Calculations on AlInNb2O8 [Cm] with GGA-PBEsol yield a B0 of 172 GPa. With CAM-B3LYP, we obtain for Hg₄Zn₂S₃Se₃ [P3m1] a theoretical band gap of 2.9 eV. With r2SCAN+rVV10, we obtain for Zn₄Se₃Te [Pmm2] (+3.6% shear strain between [100] and [001]) an E_strain of 1.469 meV per atom and a shear stress of 0.550 GPa. Calculations on BaSrGa₂ [P4/mmm] with HSE06 hybrid DFT (remark: doubtful: it includes the strain energy of another functional's geometry) yield an enthalpy of formation of -0.3 eV/atom. With DFT-LDA, we obtain for MgNi₂Al [P4/mmm] (+0.75% uniaxial strain along [110]) an electronic DOS in a window of about ±0.2 eV centered on the Fermi energy of 0.528 states/eV per atom, an average Fermi velocity of 4.957 10⁵ m/s, an E_strain of 0.091 meV per atom and a σ (uniaxial, tension positive) of 0.891 GPa. With r2SCAN+rVV10, we obtain for Zr3S2Se3Te [P3m1] (remark: without LO-TO splitting) a highest phonon wavenumber at q = 0 (without LO–TO splitting) of 312 cm⁻¹. With GGA-PBEsol, we obtain for MnCo₅ [P-62m] (remark: doubtful) a transverse sound velocity vt of the polycrystalline aggregate of 3.804 km s⁻¹ and a Debye temperature from elastic wave velocities of 579.0 K. With HSE06 hybrid DFT, we obtain for SnGe [P6₃mc] (+1% uniaxial strain along [0001]) a theoretical band gap of 0.0 eV. With r2SCAN meta-GGA, we obtain for MoPt [Pmma] (+1% uniaxial strain along [001]) a lowest q = 0 optical phonon frequency ν_opt (minus sign if imaginary) of 93.43 cm⁻¹. Calculations on VTaO4 [I41md] with r2SCAN meta-GGA yield a magnetic moment of 0.3 Bohr magnetons per atom. Calculations on γ-iron disilicide (+2.4% biaxial strain in the (001) plane) with r2SCAN meta-GGA yield a lowest q = 0 optical phonon frequency ν_opt (minus sign if imaginary) of 284.0 cm⁻¹. Calculations on Ba₂HfO₄ [Pbam] with SevenNet-l3i5 (machine-learned potential) yield an enthalpy of formation of -3.0 eV/atom.